When Zr3AlC (space group Pm-3m) is calculated with PBEsol, the density of states within about 0.2 eV of the Fermi energy is 0.451 states/eV per atom, the isotropic shear modulus μ (Hill approximation) is 85.42 GPa, the Young's modulus E in the Hill approximation is 214.2 GPa, the C11 is 297.9 GPa, the C12 is 68.70 GPa and the C44 is 70.07 GPa.
When InGa3P3As (space group Amm2) (uniaxially strained by +1% along [001]) is calculated with MACE-MPA-0+D3(BJ) (machine-learned potential), the volume per atom is 22 Å³/atom.
When Zr3NiAuCuAl3 (space group P-6) is calculated with vdW-DF-C09, the density of states within about 0.2 eV of the Fermi energy is 0.481 states/eV per atom.
We ran SCAN on Al2PAs (space group R3m) and found that its volume per atom is 22 Å³/atom.
We ran r2SCAN on In4Al3As2Bi5 (space group R3m) and found that its lowest zone-center optical phonon frequency (negative if imaginary) is 18.07 1/cm.
We ran HSE06 on CsLi2F3 (space group Immm) and found that its formation energy is -2.9 eV per atom.
We ran PET-OMat-S (machine-learned potential) on CSi3 (space group Pmmn) and found that its volume per atom is 15 Å³/atom.
When Sr2Sn4Te5S (space group C2/m) is calculated with AM05, the formation energy is -0.7 eV per atom.
When Hg3As2Br2 (space group P-1) is calculated with LDA, the formation energy is -0.3 eV per atom.
We ran HSE06 on IrAl2 (space group Immm) and found that its density of states within about 0.2 eV of the Fermi energy is 0.136 states/eV per atom, its isotropic shear modulus μ (Hill approximation) is 132.9 GPa, its Young's modulus E in the Hill approximation is 326.3 GPa, its isotropic Poisson ratio (VRH) is 0.228, its polycrystalline longitudinal elastic wave velocity v_l is 6.212 km s⁻¹ and its polycrystalline transverse sound velocity is 3.688 km s⁻¹.
When InGa3N3As (space group Cm) (under biaxial strain of +2% in the (010) plane) is calculated with PET-OMat-S (machine-learned potential), the lowest zone-center optical phonon frequency (negative if imaginary) is 75.23 1/cm.
We ran r2SCAN+SOC on Ti4RhCu (space group Cmmm) and found that its density of states within about 0.2 eV of the Fermi energy is 0.506 states/eV per atom.
When Y2RuZn (space group P4/mmm) is calculated with HSE06, the density of states within about 0.2 eV of the Fermi energy is 0.560 states/eV per atom, the isotropic shear modulus μ (Hill approximation) is 42.89 GPa, the Young's modulus E in the Hill approximation is 109.5 GPa, the C11 is 162.2 GPa, the C12 is 48.66 GPa and the C13 is 54.17 GPa.
We ran PBEsol on RbNa2CuO2 (space group I4mm) (remark: doubtful) and found that its hole conductivity effective mass (directional harmonic mean) is 2.784 mₑ.
When NaLiSO4 (space group I-4) is calculated with MACE-MPA-0 (machine-learned potential) (remark: without LO-TO splitting), the top zone-centre optical mode is 1034 1/cm.
We ran HSE06 on HgI3 (space group C2) (remark: doubtful: it relaxed to a cell whose proportions differ from the given one's by over 8%) and found that its volume per atom is 51 Å³/atom.
We ran PBEsol on Y2C3N6 (space group C2/m) (under biaxial strain of -1.2% in the (001) plane) (remark: without LO-TO splitting) and found that its top zone-centre optical mode is 2090 1/cm.
We ran SevenNet-l3i5 (machine-learned potential) on BaSr3AsBiO (space group I4mm) and found that its isotropic shear modulus μ (Hill approximation) is 18.12 GPa, its Young's modulus E in the Hill approximation is 46.59 GPa, its C11 is 63.87 GPa, its C12 is 27.67 GPa, its C13 is 22.17 GPa and its C33 is 55.58 GPa.
We ran HISS on CoB (space group Pnma) (under biaxial strain of -0.8% in the (001) plane) (remark: without LO-TO splitting) and found that its top zone-centre optical mode is 763 1/cm.
We ran optPBE-vdW on SrMgAuSiGe (space group C222_1) and found that its formation energy is -0.5 eV per atom.
When LaPtSbO6 (space group P312) (under biaxial strain of -0.8% in the (0001) plane) is calculated with HSE12, the computed direct gap E_g,dir is 4.871 eV.
We ran HSE06 on Li4MgN2 (space group R-3m) (remark: doubtful) and found that its hole conductivity effective mass (directional harmonic mean) is 1.439 mₑ.
When MgH2 (space group Pnma) is calculated with PET-OMAD-S (machine-learned potential), the formation energy is -0.1 eV per atom. In the lab, MgH2 (P42/mnm) shows a formation enthalpy of -75.3 kJ/mol (298.15 K).
When In5PSb4 (space group I-4) is calculated with PBEsol, the lowest zone-center optical phonon frequency (negative if imaginary) is 47.43 1/cm, the orientation-averaged phonon thermal conductivity at 300 K is 8.502 W/m-K, the lattice thermal conductivity κ_⊥ (normal to c) at 300 K is 8.570 W/m-K, the lattice contribution to the c-axis thermal conductivity at 300 K is 8.367 W/m-K and the isotropic average of the lattice thermal conductivity tensor at 300 K in the absence of isotopic disorder is 8.529 W/m-K.